PuHCl2 in R3m
functional: r²SCAN+rVV10 shifted to the HSE06 gap
threshold energy for direct absorption of 1 per micrometer: 3.14 eV
computed excess of the optical onset over the energy gap: 0.17 eV
threshold energy for direct absorption of 10 per micrometer: 3.20 eV
absorption coefficient at 589 nm from direct transitions: 0.00 per μm
ideal solar cell efficiency η (thickness L = 0.5 μm, direct absorption): 3.0 %

Mg2AuGa2 in No. 12
functional: r²SCAN
Bader volume averaged over Mg sites: 6.7 Å3
Bader volume averaged over Au sites: 33.9 Å3
Bader volume averaged over Ga sites: 22.8 Å3